Computed values

When a substitutional niobium impurity at the magnesium site (3-fold site) in hexagonal magnesium boron nitride (1 in 24) is calculated with PBEsol (remark: doubtful: the moment doesn't fit the electron count, so bands are partly filled on this k-mesh), the cell spin magnetic moment is 2 μB and the highest spin moment of any atom is 0.746 μB.

We ran PBEsol on Na2Li2SnO4 (P-1) (remark: doubtful: it relaxed to a cell whose proportions differ from the given one's by over 8%) and found that its median energy of optical transitions is 8.080 eV.

We ran r²SCAN on a substitutional magnesium impurity at the molybdenum site in monoclinic molybdenum monoboride (MoB) (C2/c) (1 in 14) and found that its density of states within about 0.4 eV of the Fermi energy is 0.394 states/eV per atom.

When the tetragonal Sc4NbCo5 (110) surface (P4/mmm) (8.7 Å film) is calculated with r²SCAN+rVV10, the total magnetic moment per atom is 0.24 μB/atom.

When triclinic Ag8Cu (P-1) is calculated with r²SCAN+D3(BJ)-ATM, the density of states within about 0.2 eV of the Fermi energy is 0.244 states/eV per atom.

When the orthorhombic SrSnS2 (100) surface (Pmn2_1) (10.4 Å film) is calculated with PBEsol, the ionisation energy is 3.85 eV.

We ran rev-vdW-DF2 on rhombohedral TaV3Te8 (R-3m) and found that its density of states within about 0.4 eV of the Fermi energy is 0.726 states/eV per atom, its electron spin polarization in an energy window around EF is 21.48 % and its highest spin moment of any atom is 1.083 μB.

When a neutral Si vacancy in La2Ag2SiSn (P3m1) (24-atom cell) is calculated with HISS (remark: doubtful: the cells may differ in a second way, such as a distortion that only some of them made, so their differences needn't come from the stated change), the density of states within about 0.4 eV of the Fermi energy is 0.329 states/eV per atom.